First-principles data

DFT-PBEsol predicts that TiNiPt$_2$Ga$_2$ (Amm2, orthorhombic) has a theoretical band gap of 0.00 eV.
MS-B86bl predicts that MgHfZr (P2/m, monoclinic) (1/1 SL) has a theoretical band gap of 0.00 eV.
DFT-r2SCAN gives Sc2Ru3Co (R-3m) a theoretical band gap of 0.00 eV.
rev-vdW-DF2 gives Ti$_2$Pb (Cmcm, orthorhombic) a theoretical band gap of 0.00 eV.
r2SCAN-L predicts that Zr$_3$SiC (Cmcm, orthorhombic) has a theoretical band gap of 0.00 eV.
vdW-DF3-opt1 predicts that hcp indium (P6$_3$/mmc, hexagonal) has a theoretical band gap of 0.00 eV. Experiment gives In (phase not stated) a band gap of 0 eV (a metal, no gap).
evGW0@r2SCAN predicts that galena (lead sulfide) (Fm-3m, cubic) has a theoretical band gap of 0.63 eV. In experiments on PbS (Fm-3m), the band gap is 0.41 eV (cubic, 298 K).
B1WC gives Cs3RbSn4Bi2Sb2 (Pm) (2 + 2 superlattice) (remark: doubtful: the step to a band edge, which was taken from another method's bands, may not hold here) a theoretical band gap of 0.56 eV.
PBEsol+DMFT predicts that NaLaNiCuAs$_2$ (P-6m2, hexagonal) (2/2 SL) has a theoretical band gap of 0.00 eV.
DFT-PBEsol gives B$_2$SbP (Pmc2$_1$, orthorhombic) a theoretical band gap of 0.20 eV.
DFT (LDA) predicts that K$_2$BiSbS$_2$Te$_2$ (P2$_1$/m, monoclinic) (2/2 SL) has a theoretical band gap of 0.81 eV.
TPSSh predicts that Cd2MgSe2Te (Imm2) has a theoretical band gap of 1.72 eV.
BEEF-vdW predicts that InGaV$_2$O$_8$ (P2, monoclinic) (1/1 SL) has a theoretical band gap of 1.51 eV.
SCAN predicts that M-yttrium niobate has a theoretical band gap of 4.24 eV. Experimentally, YNbO4 (C2/c) has an optical gap of 4.1 eV (absorbance spectrum).
DFT-r2SCAN gives Pt4CuAuIn2 (P4/mmm) (1 + 1 superlattice) a theoretical band gap of 0.00 eV.
M06-SX predicts that Cu$_2$Ni$_2$InSb (Imm2, orthorhombic) (1/1 SL) has a theoretical band gap of 0.00 eV.
DFT-PBEsol gives UNi4Sn (F-43m) a theoretical band gap of 0.00 eV.
rVV10 gives Bi4SSeTe (R3m, no. 160) (1 + 1 superlattice) a theoretical band gap of 0.00 eV.
LAK gives Fe$_6$RuIr (P-3m1, trigonal) (2/2 SL) a theoretical band gap of 0.00 eV.
DFT-r2SCAN predicts that BaSrAu2Si2 (P-6m2) (3 + 3 superlattice) has a theoretical band gap of 0.00 eV.
DFT-PBEsol predicts that TiGeO4 (P21) (4 + 4 superlattice) has a theoretical band gap of 3.68 eV.
DFT-HSE06 gives LiCo$_2$Si (Fm-3m, cubic) a theoretical band gap of 0.00 eV.
DFT-HSE06 gives Hf$_2$Zr$_2$FeCoNi$_2$ (Amm2, orthorhombic) (2/2 SL) a theoretical band gap of 0.00 eV.
WC predicts that AgCu$_2$I$_4$ (P-42m, tetragonal) has a theoretical band gap of 0.00 eV.